First-principles data

[HSE06+rVV10 on r2SCAN+rVV10 geometries] Mo adatom on free-standing h-BN monolayer containing a four-atom nanopore (one N and its three nearest neighbours) with O in place of its 6 rim atoms (remark: not checked against measurements; the top is a crossing of two electronic states; assumes that the spin changes freely): barrier to cross the sheet from its landing position = 0.96 eV
[rev-vdW-DF2 on r2SCAN+rVV10 geometries] one Ir atom on free-standing graphene with a Stone-Wales defect (remark: not checked against measurements; the atom heals the defect; the highest hop lies on one face, not in the crossing): barrier to cross the sheet from its landing position = 2.06 eV
[HSE06+rVV10 on r2SCAN+rVV10 geometries] one Mn atom on unsupported monolayer h-BN with one missing N atom (remark: not checked against measurements; the top is a crossing of two electronic states; assumes that the spin changes freely): out-of-plane diffusion barrier across the sheet from the top side, from the landing site = 2.88 eV, ΔE‡ for upward passage through the sheet, relative to the landing site on the lower face = 2.88 eV
[r2SCAN+rVV10] one Pd adatom on free-standing monolayer h-BN with a four-atom hole (one N and its three neighbours) whose 6 rim atoms each carry one H (remark: not checked against measurements): barrier to cross the sheet from its landing position = 0.50 eV
[RPBE on r2SCAN+rVV10 geometries] 1H-WS2 monolayer, free-standing, with two side-by-side S vacancies in the upper S plane and one Na atom (remark: not checked against measurements): out-of-plane diffusion barrier across the sheet from the top side, from the landing site = 7.72 eV, ΔE‡ for upward passage through the sheet, relative to the landing site on the lower face = 7.41 eV
[HSE06+rVV10 on r2SCAN+rVV10 geometries] one Y atom on free-standing monolayer 1H-WS2 with two neighbouring S vacancies in the upper face (remark: not checked against measurements): out-of-plane diffusion barrier across the sheet from the top side, from the landing site = 5.96 eV, ΔE‡ for upward passage through the sheet, relative to the landing site on the lower face = 3.34 eV
[r2SCAN+rVV10] one Ti atom on unsupported monolayer h-BN with one missing B atom (remark: not checked against measurements; leaving the opening costs more): barrier to cross the sheet from its landing position = 1.28 eV
[RPBE on r2SCAN+rVV10 geometries] W single atom on free-standing 1L 1H-MoS2 with an opposite-face S divacancy at minimum separation, at 6% biaxial tensile strain (remark: not checked against measurements): barrier to cross the sheet from its landing position = 1.33 eV
[rev-vdW-DF2 on r2SCAN+rVV10 geometries] Sr adatom on suspended graphene with a double vacancy in which 4 of the edge carbons are substituted by N (remark: not checked against measurements; leaving the opening costs more): barrier to cross the sheet from its landing position = 3.60 eV
[HSE06+rVV10 on r2SCAN+rVV10 geometries] lone gallium atom on a free-standing one-layer 1T-PtSe2 membrane with one missing Se atom in the top face (remark: not checked against measurements; may not be converged; from below, a trap on the path costs more to leave; leaving the opening costs more): out-of-plane diffusion barrier across the sheet from the top side, from the landing site = 2.00 eV, ΔE‡ for upward passage through the sheet, relative to the landing site on the lower face = 0.55 eV
[HSE06+rVV10 on r2SCAN+rVV10 geometries] Sc single atom + V_S(top) + V_S(bottom), same column, in free-standing 1H-WS2 monolayer (remark: not checked against measurements): barrier to cross the sheet from its landing position = 4.90 eV
[rev-vdW-DF2 on r2SCAN+rVV10 geometries] one V atom on a perfect, vacancy-free 1T-SnS2 ML sheet (freestanding) (remark: not checked against measurements; assumes that the spin changes freely): barrier to cross the sheet from its landing position = 1.90 eV, permeation barrier across the sheet, referenced to the lowest-energy site = 3.79 eV
[r2SCAN+rVV10] 1T-HfS2 monolayer, free-standing, with adjacent upper-face and lower-face S vacancies at minimum separation and one Li atom (remark: not checked against measurements): barrier to cross the sheet from its landing position = 2.25 eV
[HSE06+rVV10 on r2SCAN+rVV10 geometries] single Mo adatom on free-standing pristine monolayer 1H-WSe2 under 6% biaxial tensile strain (remark: not checked against measurements; may not be converged; a trap on the path costs more to leave): barrier to cross the sheet from its landing position = 0.23 eV
[r2SCAN+rVV10] one Cu atom on free-standing monolayer 1H-MoSe2 with two Se vacancies, one in each face and as close as they can be (remark: not checked against measurements): barrier to cross the sheet from its landing position = 2.00 eV
[r2SCAN+rVV10] single Cu adatom on free-standing pristine monolayer 1H-WSe2 under 2% biaxial tensile strain (remark: not checked against measurements): barrier to cross the sheet from its landing position = 1.46 eV
[HSE06+rVV10 on r2SCAN+rVV10 geometries] Ir single atom + V_Se(top) + V_Se(bottom), same column, in free-standing 1H-WSe2 monolayer (remark: not checked against measurements; leaving the opening costs more): barrier to cross the sheet from its landing position = 0.84 eV
[r2SCAN+rVV10] 1T-PtSe2 monolayer, free-standing, with adjacent upper-face and lower-face Se vacancies at minimum separation and one Li atom (remark: not checked against measurements; may not be converged): barrier to cross the sheet from its landing position = 0.94 eV
[r2SCAN+rVV10] one Ta atom on free-standing monolayer GaSe with one Se vacancy in the upper face (remark: not checked against measurements; the atom pulls one of the sheet's from its place; a trap on the path costs more to leave; from below, a trap on the path costs more to leave; leaving the opening costs more): out-of-plane diffusion barrier across the sheet from the top side, from the landing site = 0.52 eV, ΔE‡ for upward passage through the sheet, relative to the landing site on the lower face = 0.85 eV
[RPBE on r2SCAN+rVV10 geometries] one Sn atom on free-standing monolayer 1T-TiS2 with one S vacancy in the upper face (remark: not checked against measurements): out-of-plane diffusion barrier across the sheet from the top side, from the landing site = 3.19 eV, ΔE‡ for upward passage through the sheet, relative to the landing site on the lower face = 3.23 eV
[r2SCAN+rVV10] individual Mg atom on free-standing graphene with a pore-6 defect (six atoms of one ring removed) and 6 N substitutionals on the rim sites (remark: not checked against measurements; the atom falls into the opening, which then holds it; leaving the opening costs more): barrier to cross the sheet from its landing position = 0.00 eV
[rev-vdW-DF2 on r2SCAN+rVV10 geometries] lone cobalt atom on a free-standing one-layer 1T-PtSe2 membrane with one missing Se atom in the top face (remark: not checked against measurements; from below, a trap on the path costs more to leave; assumes that the spin changes freely): out-of-plane diffusion barrier across the sheet from the top side, from the landing site = 1.94 eV, ΔE‡ for upward passage through the sheet, relative to the landing site on the lower face = 0.94 eV
[rev-vdW-DF2 on r2SCAN+rVV10 geometries] Na single atom + V_S(top) + V_S(bottom), same column, in free-standing 1H-MoS2 monolayer (remark: not checked against measurements): barrier to cross the sheet from its landing position = 6.22 eV
[HSE06+rVV10 on r2SCAN+rVV10 geometries] single Pb atom on unsupported monolayer hexagonal BN with a six-atom ring hole passivated by 6 H, one per rim atom (remark: not checked against measurements; assumes that the spin changes freely): barrier to cross the sheet from its landing position = 1.34 eV